Relaxed structures from a DFT study of these cases:
- tricarbonyl(trimethylenemethane)ruthenium adsorbed on a full inhibitor layer of imidazole (bound by imidazole → C3H3N2* + ½ H2; 6.1 per nm²) on bare Cu(111)
- the reaction Ru(tmm)(CO)3 → Ru(tmm)(CO)2* + CO* (Ru(tmm)(CO)3 = tricarbonyl(trimethylenemethane)ruthenium) at a full inhibitor layer of imidazole (bound by imidazole → C3H3N2* + ½ H2; 6.1 per nm²) on bare Cu(111)
- the reaction [C3H3N2]* + Ru(tmm)(CO)3 → [C3H3N2]Ru(tmm)(CO)2* + CO (Ru(tmm)(CO)3 = tricarbonyl(trimethylenemethane)ruthenium) at a full inhibitor layer of imidazole (bound by imidazole → C3H3N2* + ½ H2; 6.1 per nm²) on bare Cu(111)
- tricarbonyl(trimethylenemethane)ruthenium adsorbed on a full inhibitor layer of imidazole (bound by imidazole → C3H3N2* + ½ H2; 6.1 per nm²), less one molecule per cell, on bare Cu(111)
- the reaction Ru(tmm)(CO)3 → Ru(tmm)(CO)2* + CO* (Ru(tmm)(CO)3 = tricarbonyl(trimethylenemethane)ruthenium) at a full inhibitor layer of imidazole (bound by imidazole → C3H3N2* + ½ H2; 6.1 per nm²), less one molecule per cell, on bare Cu(111)
- the reaction [C3H3N2]* + Ru(tmm)(CO)3 → [C3H3N2]Ru(tmm)(CO)2* + CO (Ru(tmm)(CO)3 = tricarbonyl(trimethylenemethane)ruthenium) at a full inhibitor layer of imidazole (bound by imidazole → C3H3N2* + ½ H2; 6.1 per nm²), less one molecule per cell, on bare Cu(111)

They can include metastable forms and reference structures, such as a clean host or a free molecule. Learned potentials proposed many of the starting structures, and made any amorphous part.

A slab (C24Cu108H24N16), relaxed in r2SCAN+rVV10 with the first 54 atoms held:
172
Lattice="13.0813 0 0 -6.5407 11.3288 0 0 0 25" pbc="T T F"
Cu 2.907 0 6
Cu 7.267 0 6
Cu 11.628 0 6
Cu 0.727 1.259 6
Cu 5.087 1.259 6
Cu 9.448 1.259 6
Cu -1.454 2.518 6
Cu 2.907 2.518 6
Cu 7.267 2.518 6
Cu 0.727 3.776 6
Cu 5.087 3.776 6
Cu 9.448 3.776 6
Cu -1.454 5.035 6
Cu 2.907 5.035 6
Cu 7.267 5.035 6
Cu -3.634 6.294 6
Cu 0.727 6.294 6
Cu 5.087 6.294 6
Cu -1.454 7.553 6
Cu 2.907 7.553 6
Cu 7.267 7.553 6
Cu -3.634 8.811 6
Cu 0.727 8.811 6
Cu 5.087 8.811 6
Cu -5.814 10.07 6
Cu -1.453 10.07 6
Cu 2.907 10.07 6
Cu 1.454 0 8.056
Cu 5.814 0 8.056
Cu 10.174 0 8.056
Cu -0.727 1.259 8.056
Cu 3.634 1.259 8.056
Cu 7.994 1.259 8.056
Cu 1.454 2.518 8.056
Cu 5.814 2.518 8.056
Cu 10.174 2.518 8.056
Cu -0.727 3.776 8.056
Cu 3.634 3.776 8.056
Cu 7.994 3.776 8.056
Cu -2.907 5.035 8.056
Cu 1.454 5.035 8.056
Cu 5.814 5.035 8.056
Cu -0.727 6.294 8.056
Cu 3.634 6.294 8.056
Cu 7.994 6.294 8.056
Cu -2.907 7.553 8.056
Cu 1.454 7.553 8.056
Cu 5.814 7.553 8.056
Cu -5.087 8.811 8.056
Cu -0.727 8.811 8.056
Cu 3.634 8.811 8.056
Cu -2.907 10.07 8.056
Cu 1.454 10.07 8.056
Cu 5.814 10.07 8.056
Cu 10.89 3.768 10.049
Cu 6.526 6.282 10.041
Cu 4.358 0.016 10.108
Cu 2.189 1.235 10.086
Cu 6.546 1.249 10.15
Cu 10.896 1.235 10.136
Cu -0.032 2.503 10.078
Cu 4.348 2.505 10.051
Cu 8.722 2.496 10.145
Cu 2.181 3.803 10.095
Cu 6.543 3.753 10.116
Cu -0.015 5.026 10.064
Cu 4.332 5.003 10.106
Cu 8.721 5.021 10.141
Cu -2.214 6.294 10.143
Cu 2.169 6.281 10.076
Cu 8.706 7.528 10.129
Cu -0.021 7.566 10.11
Cu 4.358 7.57 10.11
Cu -2.206 8.77 10.134
Cu 2.173 8.785 10.07
Cu -4.369 10.072 10.135
Cu 0.009 10.065 10.106
Cu 4.344 10.057 10.145
Cu -6.523 11.3 10.081
Cu 6.539 8.81 10.176
Cu 2.173 11.314 10.161
Cu 5.044 6.227 12.043
Cu -1.48 10.077 12.039
Cu 0.73 1.314 12.065
Cu -1.408 2.564 12.145
Cu 2.838 2.575 12.068
Cu 0.727 3.771 12.105
Cu 5.002 3.762 12.117
Cu 9.547 3.808 12.138
Cu -1.388 5.026 12.073
Cu 7.201 5.024 12.101
Cu 0.705 6.252 12.065
Cu 2.876 7.451 12.11
Cu 7.198 7.464 12.139
Cu 5.176 11.324 12.119
Cu 2.933 0.135 12.181
Cu 7.15 0.058 12.213
Cu 9.466 1.091 12.219
Cu 5.024 1.34 12.168
Cu 7.406 2.552 12.201
Cu 0.755 8.743 12.155
Cu 5.02 8.662 12.248
Cu -3.695 8.784 12.158
Cu 2.892 9.935 12.168
Cu 2.855 5.051 12.329
Cu -3.527 6.276 12.271
Cu -1.407 7.541 12.269
Cu -5.78 10.07 12.312
C 10.426 2.994 13.747
C 7.378 6.228 13.737
C 5.308 2.578 13.759
C 1.698 9.599 13.782
C 5.855 10.549 13.804
C -4.252 9.64 13.869
N 9.9 1.777 14.06
N 6.633 2.618 14.058
N 8.687 6.128 14.102
N 5.306 9.349 14.12
N 0.955 10.702 14.066
N -3.619 10.826 14.068
C 2.844 5.675 14.189
C -1.259 7.3 14.193
H 0.788 5.441 14.711
H -1.498 9.326 14.719
N 4.638 2.799 14.935
N 10.873 3.555 14.908
H -1.759 4.491 14.934
H 5.567 6.148 14.866
N 6.624 6.179 14.873
H -0.035 0.784 15.043
H 3.642 2.956 14.979
N 1.753 5.562 15.02
N 3.892 6.012 14.973
N -1.102 6.208 14.974
N -1.372 8.375 15.034
N 1.995 9.012 14.984
N 6.118 11.183 14.987
H 2.539 8.167 15.086
N -4.535 9.149 15.114
H 8.117 8.253 15.296
C 10.023 1.59 15.403
C 6.779 2.873 15.388
C 0.798 10.793 15.417
C -3.501 11.054 15.411
C 8.737 6.007 15.459
C 5.235 9.245 15.478
H 3.529 0.6 15.807
H 6.79 0.271 15.877
H 9.683 0.69 15.89
C 10.627 2.701 15.946
H 7.749 2.961 15.85
C 7.45 6.041 15.948
C 5.533 2.995 15.952
H -3.417 5.938 15.999
H 4.837 8.372 15.968
C 1.454 9.739 16.005
C 5.735 10.394 16.036
C -4.07 10 16.076
C 2.11 5.816 16.316
C 3.45 6.085 16.272
C -1.122 6.628 16.288
C -1.294 7.979 16.343
H 10.881 2.94 16.966
H 5.221 3.218 16.959
H 7.078 5.955 16.956
H 1.562 9.448 17.036
H 1.402 5.803 17.126
H -1.03 5.932 17.11
H 4.115 6.318 17.092
H -4.174 9.79 17.128
H 5.85 10.699 17.062
H -1.366 8.672 17.163

A slab (C31Cu108H30N16O3Ru), relaxed in r2SCAN+rVV10 with the first 54 atoms held:
189
Lattice="13.0813 0 0 -6.5407 11.3288 0 0 0 30" pbc="T T F"
Cu 2.907 0 6
Cu 7.267 0 6
Cu 11.628 0 6
Cu 0.727 1.259 6
Cu 5.087 1.259 6
Cu 9.448 1.259 6
Cu -1.454 2.518 6
Cu 2.907 2.518 6
Cu 7.267 2.518 6
Cu 0.727 3.776 6
Cu 5.087 3.776 6
Cu 9.448 3.776 6
Cu -1.454 5.035 6
Cu 2.907 5.035 6
Cu 7.267 5.035 6
Cu -3.634 6.294 6
Cu 0.727 6.294 6
Cu 5.087 6.294 6
Cu -1.454 7.553 6
Cu 2.907 7.553 6
Cu 7.267 7.553 6
Cu -3.634 8.811 6
Cu 0.727 8.811 6
Cu 5.087 8.811 6
Cu -5.814 10.07 6
Cu -1.453 10.07 6
Cu 2.907 10.07 6
Cu 1.454 0 8.056
Cu 5.814 0 8.056
Cu 10.174 0 8.056
Cu -0.727 1.259 8.056
Cu 3.634 1.259 8.056
Cu 7.994 1.259 8.056
Cu 1.454 2.518 8.056
Cu 5.814 2.518 8.056
Cu 10.174 2.518 8.056
Cu -0.727 3.776 8.056
Cu 3.634 3.776 8.056
Cu 7.994 3.776 8.056
Cu -2.907 5.035 8.056
Cu 1.454 5.035 8.056
Cu 5.814 5.035 8.056
Cu -0.727 6.294 8.056
Cu 3.634 6.294 8.056
Cu 7.994 6.294 8.056
Cu -2.907 7.553 8.056
Cu 1.454 7.553 8.056
Cu 5.814 7.553 8.056
Cu -5.087 8.811 8.056
Cu -0.727 8.811 8.056
Cu 3.634 8.811 8.056
Cu -2.907 10.07 8.056
Cu 1.454 10.07 8.056
Cu 5.814 10.07 8.056
Cu 4.345 2.513 10.047
Cu 4.353 0.026 10.101
Cu 2.179 1.238 10.09
Cu 6.542 1.266 10.118
Cu -0.039 2.504 10.076
Cu 8.731 2.498 10.131
Cu -2.178 3.779 10.06
Cu 2.168 3.803 10.075
Cu 6.539 3.764 10.116
Cu -0.046 5.024 10.079
Cu 4.317 5.006 10.113
Cu 8.733 5.025 10.125
Cu 2.156 6.291 10.096
Cu 6.517 6.284 10.051
Cu 8.726 7.516 10.123
Cu -0.013 7.551 10.092
Cu 4.344 7.561 10.114
Cu -2.208 8.774 10.112
Cu 2.196 8.779 10.128
Cu -4.371 10.073 10.13
Cu 0.003 10.059 10.075
Cu 6.548 11.285 10.096
Cu 10.901 1.238 10.153
Cu -2.176 6.266 10.159
Cu 6.55 8.793 10.171
Cu 4.349 10.061 10.167
Cu 2.18 11.312 10.153
Cu -1.506 10.105 12.022
Cu 7.115 0.048 12.12
Cu 0.72 1.313 12.06
Cu 2.842 2.584 12.054
Cu 0.721 3.765 12.061
Cu 4.978 3.77 12.14
Cu 9.565 3.84 12.099
Cu 7.233 5.02 12.095
Cu 0.621 6.228 12.07
Cu 5.051 6.201 12.052
Cu 7.233 7.432 12.149
Cu -3.698 8.795 12.147
Cu 0.736 8.777 12.11
Cu 11.729 0.025 12.17
Cu 2.924 0.143 12.199
Cu 9.457 1.093 12.206
Cu 5.015 1.353 12.154
Cu -1.403 2.643 12.152
Cu 7.411 2.558 12.165
Cu -3.452 6.291 12.22
Cu 2.885 7.433 12.243
Cu -1.411 7.619 12.183
Cu 5.068 8.649 12.187
Cu 2.918 9.949 12.221
Cu 2.783 5.042 12.317
Cu -5.777 10.067 12.309
C 10.393 3.037 13.718
C 7.557 6.142 13.729
C 5.337 2.533 13.761
C -4.325 9.645 13.849
C 1.978 10.06 13.929
C 5.748 10.547 13.873
N 9.895 1.805 14.013
N 6.667 2.677 14.005
C 3.083 6.515 14.018
N 5.333 9.267 14.046
N 0.826 10.774 13.963
N 8.871 6.137 14.086
C -1.224 7.348 14.078
N -3.649 10.801 14.1
Cu 0.381 4.829 14.157
N 4.092 5.902 14.679
H -1.906 9.214 14.745
H 5.787 5.973 14.822
N -0.765 6.285 14.795
H 1.291 7.336 14.773
N 10.759 3.599 14.91
N 6.823 6.07 14.874
N 4.711 2.637 14.976
H -1.924 4.527 14.983
N 2.14 6.83 14.973
N -1.536 8.307 14.994
H 3.709 2.634 15.095
C 1.087 3.453 15.091
N -4.637 9.115 15.069
N 5.961 11.053 15.127
H 7.944 8.251 15.21
N 2.256 9.746 15.225
H -0.278 0.666 15.327
C 6.855 2.879 15.337
C 0.402 10.903 15.257
C 9.97 1.611 15.36
O 1.643 2.477 15.364
C 8.937 6.061 15.445
C 5.288 8.989 15.385
H 6.049 0.118 15.516
H 3.095 9.262 15.515
C -3.551 10.971 15.454
H 9.634 0.705 15.834
H 7.834 3.019 15.764
H 4.995 8.024 15.767
H 3.473 0.493 15.903
C 10.507 2.736 15.938
C 5.633 2.859 15.962
C 3.766 5.844 16.011
C 7.658 6.014 15.95
H -3.215 6.078 15.99
C -0.806 6.616 16.141
C -4.167 9.914 16.071
C 5.667 10.111 16.074
C 1.295 10.258 16.066
C 2.551 6.438 16.216
C -1.285 7.882 16.274
H 4.414 5.379 16.738
H -0.481 5.912 16.896
H 5.35 2.974 16.995
H 10.728 2.986 16.962
H 7.299 5.928 16.963
H 1.953 6.575 17.102
H -1.478 8.495 17.137
H -4.317 9.686 17.113
H 1.336 10.132 17.135
H 5.762 10.311 17.126
O -0.145 1.178 17.844
C 0.077 2.296 18.053
O 3.45 3.586 18.432
C 2.311 3.793 18.408
Ru 0.464 4.059 18.513
H -2.052 5.509 18.555
H 0.028 6.913 18.89
C -1.591 4.757 19.187
H -2.243 3.962 19.529
C 0.417 6.106 19.503
C -0.487 5.128 20.012
H 1.305 6.338 20.079
C 0.161 4.012 20.656
H -0.447 3.181 20.99
H 1.064 4.193 21.226

A slab (C31Cu108H30N16O3Ru), relaxed in r2SCAN+rVV10 with the first 54 atoms held:
189
Lattice="13.0813 0 0 -6.5407 11.3288 0 0 0 30" pbc="T T F"
Cu 2.907 0 6
Cu 7.267 0 6
Cu 11.628 0 6
Cu 0.727 1.259 6
Cu 5.087 1.259 6
Cu 9.448 1.259 6
Cu -1.454 2.518 6
Cu 2.907 2.518 6
Cu 7.267 2.518 6
Cu 0.727 3.776 6
Cu 5.087 3.776 6
Cu 9.448 3.776 6
Cu -1.454 5.035 6
Cu 2.907 5.035 6
Cu 7.267 5.035 6
Cu -3.634 6.294 6
Cu 0.727 6.294 6
Cu 5.087 6.294 6
Cu -1.454 7.553 6
Cu 2.907 7.553 6
Cu 7.267 7.553 6
Cu -3.634 8.811 6
Cu 0.727 8.811 6
Cu 5.087 8.811 6
Cu -5.814 10.07 6
Cu -1.453 10.07 6
Cu 2.907 10.07 6
Cu 1.454 0 8.056
Cu 5.814 0 8.056
Cu 10.174 0 8.056
Cu -0.727 1.259 8.056
Cu 3.634 1.259 8.056
Cu 7.994 1.259 8.056
Cu 1.454 2.518 8.056
Cu 5.814 2.518 8.056
Cu 10.174 2.518 8.056
Cu -0.727 3.776 8.056
Cu 3.634 3.776 8.056
Cu 7.994 3.776 8.056
Cu -2.907 5.035 8.056
Cu 1.454 5.035 8.056
Cu 5.814 5.035 8.056
Cu -0.727 6.294 8.056
Cu 3.634 6.294 8.056
Cu 7.994 6.294 8.056
Cu -2.907 7.553 8.056
Cu 1.454 7.553 8.056
Cu 5.814 7.553 8.056
Cu -5.087 8.811 8.056
Cu -0.727 8.811 8.056
Cu 3.634 8.811 8.056
Cu -2.907 10.07 8.056
Cu 1.454 10.07 8.056
Cu 5.814 10.07 8.056
Cu 4.354 0.022 10.099
Cu 2.188 1.242 10.092
Cu 10.908 1.245 10.149
Cu 6.548 1.26 10.118
Cu -0.033 2.512 10.069
Cu 4.35 2.517 10.052
Cu 8.735 2.502 10.131
Cu -2.182 3.784 10.058
Cu 2.185 3.801 10.068
Cu 6.535 3.758 10.121
Cu -0.049 5.028 10.085
Cu 4.32 4.997 10.132
Cu 8.722 5.023 10.132
Cu 2.164 6.263 10.098
Cu 6.51 6.28 10.059
Cu -0.012 7.545 10.092
Cu 8.711 7.515 10.128
Cu 4.356 7.56 10.107
Cu -2.209 8.763 10.116
Cu 2.18 8.799 10.081
Cu -4.367 10.076 10.126
Cu 0 10.057 10.08
Cu 6.556 11.293 10.09
Cu -2.182 6.267 10.16
Cu 6.548 8.793 10.182
Cu 4.356 10.062 10.159
Cu 2.182 11.316 10.152
Cu 0.773 3.787 12.028
Cu -1.509 10.091 12.02
Cu 7.12 0.032 12.13
Cu 0.729 1.327 12.052
Cu 5.021 1.343 12.134
Cu 2.856 2.608 12.059
Cu -1.38 2.668 12.142
Cu 9.571 3.846 12.106
Cu 7.192 5.012 12.101
Cu 0.681 6.238 12.075
Cu 4.977 6.2 12.086
Cu 2.856 7.473 12.087
Cu -3.705 8.792 12.141
Cu 0.739 8.767 12.116
Cu 11.735 0.022 12.155
Cu 2.923 0.148 12.202
Cu 9.466 1.095 12.2
Cu 7.42 2.547 12.163
Cu 4.969 3.77 12.177
Cu -3.476 6.301 12.208
Cu 7.197 7.415 12.173
Cu -1.401 7.592 12.19
Cu 5.044 8.629 12.221
Cu 2.923 9.949 12.191
Cu -5.775 10.064 12.295
Cu 2.811 5.101 12.776
C 10.419 3.039 13.719
C 5.352 2.476 13.759
C 7.519 6.059 13.763
C -4.316 9.639 13.847
C 2.002 10.015 13.901
C 5.764 10.557 13.854
N 9.914 1.806 14.004
N 6.682 2.617 14.003
N 0.841 10.712 13.97
Cu 0.472 4.842 14.123
N 8.847 6.155 14.055
C -1.161 7.335 14.083
N 5.37 9.279 14.077
N -3.648 10.797 14.111
C 3.16 5.764 14.606
H -1.936 9.167 14.737
N -0.641 6.304 14.808
N 10.816 3.574 14.913
N 6.857 5.896 14.947
H 1.529 7.066 14.925
N 4.734 2.488 14.979
C 1.033 3.373 15
H -1.841 4.49 14.994
H 5.848 5.641 15.03
N -1.523 8.281 14.993
H 3.733 2.524 15.093
N -4.603 9.081 15.061
N 6.02 11.101 15.084
H -0.219 0.723 15.229
H 8.01 8.197 15.187
N 2.317 9.682 15.184
C 10.016 1.587 15.344
C 6.875 2.739 15.345
N 2.347 6.619 15.312
C 0.448 10.815 15.276
O 1.513 2.404 15.4
N 4.173 5.42 15.432
C 8.999 6.05 15.406
C 5.383 9.039 15.424
H 3.188 9.24 15.44
C -3.525 10.936 15.466
H 6.093 0.01 15.565
H 9.676 0.676 15.807
H 7.854 2.861 15.776
H 5.142 8.072 15.837
H 3.508 0.447 15.925
C 10.581 2.693 15.931
H -3.127 6.132 15.897
C 5.656 2.668 15.971
C 7.759 5.879 15.973
C -4.118 9.86 16.072
C 1.371 10.176 16.055
C 5.771 10.186 16.069
C -0.699 6.642 16.153
C -1.244 7.881 16.275
C 3.996 6.066 16.624
C 2.823 6.82 16.593
H -0.318 5.989 16.92
H 5.386 2.73 17.01
H 10.83 2.913 16.955
H 7.466 5.721 16.999
H -1.456 8.495 17.133
H -4.234 9.598 17.11
H 1.441 10.053 17.123
H 5.91 10.41 17.113
H 2.531 7.688 17.156
H 4.78 6.107 17.365
O 0.131 3.459 17.933
C 1.012 4.199 18.038
Ru 2.343 5.401 18.584
H 1.06 8.015 18.658
C 3.655 4.08 18.792
O 4.411 3.253 19.073
C 0.933 7.084 19.197
H -0.092 6.765 19.344
H 3.497 7.928 19.346
C 3.272 7.004 19.87
C 1.909 6.686 20.154
H 4.039 6.648 20.547
C 1.714 5.354 20.661
H 0.701 5.001 20.812
H 2.457 4.938 21.33

A slab (C31Cu108H30N16O3Ru), relaxed in r2SCAN+rVV10 with the first 54 atoms held:
189
Lattice="13.0813 0 0 -6.5407 11.3288 0 0 0 30" pbc="T T F"
Cu 2.907 0 6
Cu 7.267 0 6
Cu 11.628 0 6
Cu 0.727 1.259 6
Cu 5.087 1.259 6
Cu 9.448 1.259 6
Cu -1.454 2.518 6
Cu 2.907 2.518 6
Cu 7.267 2.518 6
Cu 0.727 3.776 6
Cu 5.087 3.776 6
Cu 9.448 3.776 6
Cu -1.454 5.035 6
Cu 2.907 5.035 6
Cu 7.267 5.035 6
Cu -3.634 6.294 6
Cu 0.727 6.294 6
Cu 5.087 6.294 6
Cu -1.454 7.553 6
Cu 2.907 7.553 6
Cu 7.267 7.553 6
Cu -3.634 8.811 6
Cu 0.727 8.811 6
Cu 5.087 8.811 6
Cu -5.814 10.07 6
Cu -1.453 10.07 6
Cu 2.907 10.07 6
Cu 1.454 0 8.056
Cu 5.814 0 8.056
Cu 10.174 0 8.056
Cu -0.727 1.259 8.056
Cu 3.634 1.259 8.056
Cu 7.994 1.259 8.056
Cu 1.454 2.518 8.056
Cu 5.814 2.518 8.056
Cu 10.174 2.518 8.056
Cu -0.727 3.776 8.056
Cu 3.634 3.776 8.056
Cu 7.994 3.776 8.056
Cu -2.907 5.035 8.056
Cu 1.454 5.035 8.056
Cu 5.814 5.035 8.056
Cu -0.727 6.294 8.056
Cu 3.634 6.294 8.056
Cu 7.994 6.294 8.056
Cu -2.907 7.553 8.056
Cu 1.454 7.553 8.056
Cu 5.814 7.553 8.056
Cu -5.087 8.811 8.056
Cu -0.727 8.811 8.056
Cu 3.634 8.811 8.056
Cu -2.907 10.07 8.056
Cu 1.454 10.07 8.056
Cu 5.814 10.07 8.056
Cu 6.517 6.278 10.042
Cu 4.365 0.008 10.131
Cu 2.186 1.227 10.084
Cu 10.899 1.24 10.134
Cu 6.54 1.26 10.139
Cu -0.029 2.507 10.069
Cu 4.337 2.502 10.06
Cu 8.739 2.5 10.114
Cu -2.171 3.789 10.057
Cu 2.176 3.801 10.091
Cu 6.546 3.768 10.106
Cu -0.039 5.016 10.09
Cu 4.331 5.003 10.098
Cu 8.735 5.025 10.13
Cu 2.146 6.284 10.102
Cu 8.73 7.515 10.109
Cu -0.015 7.569 10.101
Cu 4.335 7.564 10.129
Cu -2.178 8.797 10.148
Cu 2.172 8.769 10.094
Cu 6.543 8.792 10.147
Cu -4.372 10.062 10.103
Cu 4.349 10.057 10.14
Cu 2.173 11.319 10.148
Cu 6.545 11.317 10.066
Cu -2.174 6.282 10.164
Cu -0.016 10.066 10.16
Cu 5.056 6.209 12.049
Cu 11.689 0.006 12.134
Cu 0.713 1.312 12.086
Cu 2.835 2.55 12.092
Cu -1.386 2.619 12.115
Cu 7.44 2.582 12.136
Cu 0.72 3.791 12.085
Cu 5.002 3.768 12.113
Cu 9.582 3.83 12.093
Cu 7.231 5.042 12.109
Cu 0.608 6.241 12.055
Cu 7.205 7.471 12.117
Cu -3.736 8.752 12.092
Cu 2.91 9.925 12.145
Cu 2.851 0.087 12.178
Cu 7.173 0.103 12.184
Cu 9.476 1.093 12.213
Cu 5.005 1.367 12.185
Cu -3.456 6.272 12.221
Cu 2.864 7.395 12.248
Cu -1.395 7.592 12.223
Cu 5.036 8.659 12.225
Cu 0.775 8.754 12.184
Cu -5.822 10.112 12.177
Cu -1.484 10.163 12.189
Cu 2.834 5.022 12.29
C 10.463 3.013 13.674
C 7.523 6.235 13.711
C 5.411 2.566 13.763
C -3.618 9.59 13.796
C 1.762 9.701 13.786
C 5.956 10.534 13.781
N -2.637 10.531 13.921
N 9.964 1.791 14.026
Cu 1.419 2.538 14.039
N 6.746 2.723 13.974
C 2.964 6.168 13.992
N 0.974 10.784 14.033
N 8.841 6.202 14.056
C -1.061 7.231 14.108
N 5.433 9.315 14.079
H 0.922 6.019 14.606
N 10.867 3.635 14.813
H -1.745 4.577 14.786
N -1.012 6.088 14.828
N 4.08 6.238 14.761
H 5.752 6.305 14.825
H -0.966 9.236 14.755
N 1.9 6.125 14.87
N 6.8 6.318 14.859
N 4.803 2.862 14.953
N -0.955 8.258 15.008
N 2.156 9.232 15.008
N -4.206 9.473 15.011
N 6.232 11.143 14.974
H 0.109 0.737 15.051
H 3.796 2.851 15.074
H 2.76 8.434 15.143
H -4.967 8.84 15.215
C -2.651 10.998 15.224
C 6.955 3.118 15.259
C 10.08 1.664 15.376
C 8.921 6.266 15.413
C 5.394 9.18 15.436
C 0.886 10.972 15.38
H 4.56 0.436 15.568
H 7.94 3.325 15.645
H 6.889 0.469 15.816
H 9.762 0.779 15.903
C 10.634 2.821 15.879
C 5.739 3.206 15.889
H 0.331 3.442 15.929
H 2.099 3.791 15.946
H -3.224 6.279 15.942
C 7.645 6.337 15.925
H 5.016 8.298 15.922
C -3.623 10.332 15.91
C 1.335 3.011 15.978
C 1.628 9.999 16.005
C 5.888 10.323 16.008
C 3.7 6.225 16.076
C 2.334 6.165 16.158
C -0.908 6.426 16.162
C -0.875 7.783 16.288
H 10.85 3.12 16.893
H 5.482 3.503 16.892
H -0.87 5.676 16.939
H 4.413 6.25 16.887
H 7.299 6.382 16.945
H -3.949 10.404 16.932
H 1.662 6.122 16.997
H 1.819 9.802 17.046
H 6.012 10.605 17.038
C 1.53 2.067 17.067
H -0.812 8.433 17.144
H -0.569 1.639 17.421
H 3.65 2.448 17.35
C 0.436 1.517 17.808
C 2.777 1.959 17.762
H 2.988 1.055 18.322
H 0.608 0.616 18.387
Ru 1.344 3.238 18.88
C -0.28 4.187 19.193
C 2.547 4.688 19.166
O -1.282 4.721 19.399
O 3.313 5.531 19.351
C 1.519 2.392 20.556
O 1.613 1.926 21.602

A slab (C24Cu108H24N16), relaxed in r2SCAN+rVV10 with the first 54 atoms held:
172
Lattice="13.0813 0 0 -6.5407 11.3288 0 0 0 25" pbc="T T F"
Cu 2.907 0 6
Cu 7.267 0 6
Cu 11.628 0 6
Cu 0.727 1.259 6
Cu 5.087 1.259 6
Cu 9.448 1.259 6
Cu -1.454 2.518 6
Cu 2.907 2.518 6
Cu 7.267 2.518 6
Cu 0.727 3.776 6
Cu 5.087 3.776 6
Cu 9.448 3.776 6
Cu -1.454 5.035 6
Cu 2.907 5.035 6
Cu 7.267 5.035 6
Cu -3.634 6.294 6
Cu 0.727 6.294 6
Cu 5.087 6.294 6
Cu -1.454 7.553 6
Cu 2.907 7.553 6
Cu 7.267 7.553 6
Cu -3.634 8.811 6
Cu 0.727 8.811 6
Cu 5.087 8.811 6
Cu -5.814 10.07 6
Cu -1.453 10.07 6
Cu 2.907 10.07 6
Cu 1.454 0 8.056
Cu 5.814 0 8.056
Cu 10.174 0 8.056
Cu -0.727 1.259 8.056
Cu 3.634 1.259 8.056
Cu 7.994 1.259 8.056
Cu 1.454 2.518 8.056
Cu 5.814 2.518 8.056
Cu 10.174 2.518 8.056
Cu -0.727 3.776 8.056
Cu 3.634 3.776 8.056
Cu 7.994 3.776 8.056
Cu -2.907 5.035 8.056
Cu 1.454 5.035 8.056
Cu 5.814 5.035 8.056
Cu -0.727 6.294 8.056
Cu 3.634 6.294 8.056
Cu 7.994 6.294 8.056
Cu -2.907 7.553 8.056
Cu 1.454 7.553 8.056
Cu 5.814 7.553 8.056
Cu -5.087 8.811 8.056
Cu -0.727 8.811 8.056
Cu 3.634 8.811 8.056
Cu -2.907 10.07 8.056
Cu 1.454 10.07 8.056
Cu 5.814 10.07 8.056
Cu 4.345 2.492 10.049
Cu -0.012 5.031 10.033
Cu 2.178 1.246 10.089
Cu 6.534 1.244 10.134
Cu 10.898 1.249 10.142
Cu -0.046 2.519 10.093
Cu 2.174 3.8 10.092
Cu 6.544 3.753 10.128
Cu 10.879 3.768 10.068
Cu 4.331 5.002 10.103
Cu -2.195 6.317 10.108
Cu 2.173 6.286 10.088
Cu 6.531 6.278 10.05
Cu -4.35 7.545 10.137
Cu -0.032 7.557 10.104
Cu 4.354 7.56 10.106
Cu 2.172 8.752 10.088
Cu -0.044 10.034 10.093
Cu -4.378 10.07 10.147
Cu 4.375 10.057 10.099
Cu -6.529 11.313 10.08
Cu 2.169 11.312 10.09
Cu 8.715 2.508 10.151
Cu 8.742 5.03 10.158
Cu -2.199 8.796 10.203
Cu 6.549 8.792 10.169
Cu -2.191 11.314 10.159
Cu -1.405 5.045 12.01
Cu 5.07 6.209 12.044
Cu 0.674 6.273 12.035
Cu 2.925 9.962 12.039
Cu 11.69 0.026 12.131
Cu 0.69 1.347 12.075
Cu 2.825 2.601 12.079
Cu 0.715 3.792 12.133
Cu 4.987 3.768 12.122
Cu 7.234 5.002 12.112
Cu 0.786 8.721 12.112
Cu 0.704 11.254 12.093
Cu 2.846 0.172 12.192
Cu 9.426 1.05 12.17
Cu 5.02 1.345 12.155
Cu 7.379 2.484 12.205
Cu -1.447 2.587 12.237
Cu 9.529 3.799 12.208
Cu -3.42 6.34 12.21
Cu 2.92 7.436 12.233
Cu 7.218 7.456 12.155
Cu 5.029 8.672 12.193
Cu -3.737 8.826 12.187
Cu -1.545 10.129 12.212
Cu 7.224 10.109 12.246
Cu 2.826 5.054 12.311
C 7.577 6.211 13.715
C 5.281 2.618 13.756
C 10.257 2.85 13.84
C 0.581 9.617 13.798
C 5.835 10.51 13.811
N 9.744 1.604 14.032
Cu -0.122 5.078 13.984
C 3.09 6.504 14.02
C -3.987 9.579 13.956
N -0.62 10.224 13.999
N 6.604 2.554 14.059
N 8.898 6.161 14.059
N 5.228 9.323 14.066
N -3.819 10.919 14.075
H 1.16 7.099 14.638
N 4.116 6.02 14.758
H 5.802 6.032 14.826
H -1.203 7.884 14.754
N 4.62 2.813 14.94
N 6.85 6.078 14.858
N 2.076 6.771 14.912
H 3.638 3.043 14.988
N 1.283 9.753 14.963
N 6.047 11.101 15.024
H -0.078 0.684 15.137
N 10.66 3.286 15.072
H 2.213 9.383 15.102
N -4.214 9.11 15.216
C 9.839 1.281 15.349
H -1.957 4.173 15.257
C -0.642 10.745 15.27
C 6.758 2.723 15.401
C 8.973 5.984 15.411
H -4.343 8.131 15.447
C 5.064 9.186 15.415
C -3.935 11.27 15.392
C -0.791 5.948 15.544
N -1.12 7.29 15.57
H -1.487 11.292 15.65
H 9.511 0.331 15.735
H 2.698 0.96 15.732
H 7.726 2.711 15.875
H -3.178 5.903 15.946
C 7.693 5.938 15.916
H 4.62 8.309 15.858
C 0.539 10.444 15.886
C 10.414 2.333 16.017
C 5.52 2.896 15.967
C 5.574 10.303 16.027
C 3.717 5.971 16.07
C -4.17 10.137 16.122
C 2.436 6.441 16.184
N -0.894 5.474 16.796
H 4.373 5.617 16.85
H 7.345 5.799 16.927
C -1.428 7.662 16.854
H 0.898 10.658 16.878
H 5.218 3.061 16.988
H 1.753 6.528 17.014
H 10.664 2.488 17.053
H -1.711 8.67 17.104
H 5.641 10.581 17.066
H -4.318 9.982 17.177
C -1.28 6.522 17.599
H -1.426 6.402 18.661
